Calculated properties

When B1 C1 K1 (space group P63/mmc) is calculated with WC, the E_f is 0.19 eV atom⁻¹.
When ScHfRuCu (space group F-43m) is calculated with r2SCAN+rVV10, the V/N is 16.5 Å³/atom.
We ran DFT-PBEsol on Al2 As1 Ga1 P2 (space group P3m1) and found that its computed band gap Eg is 1.27 eV.
When ordered InSe0.75S0.25 (space group R3m) (uniaxially strained by -1% along [11-20]) is calculated with HSE06+D3(BJ), the V/N is 27.3 Å³/atom.
When IrN2 (space group P21/c) (+0.75% uniaxial strain along [100]) is calculated with B3LYP+SOC, the V/N is 9.4 Å³/atom.
When Pb3 Se5 Te1 Zn3 (space group Cm) is calculated with rVV10, the mass density is 6.061 g/cm³, the mean distance to the closest neighbouring atom is 2.648 Å, the lattice parameter a is 7.178 Å, the b-axis lattice constant is 12.43 Å, the cell length c is 8.561 Å and the lattice parameter β (conventional cell) is 105.9 deg.
When Cd3 Mg1 Se1 Te3 (space group P3m1) (uniaxially strained by +0.75% along [11-20]) is calculated with DFT-PBEsol, the V/N is 32.5 Å³/atom.
When Fe1 Hf1 Ir1 Zn1 (space group F-43m) is calculated with r2SCAN+rVV10 (remark: doubtful: the run may have ended in a false, metastable or unconverged electronic or spin state), the average DOS within approximately ±0.2 eV of the Fermi level is 1.276 states/eV per atom, the average vF is 2.281 10⁵ m/s, the spin polarization ratio near the Fermi energy is -63.77 % and the largest local magnetic moment (spin contribution) is 2.456 μ_B.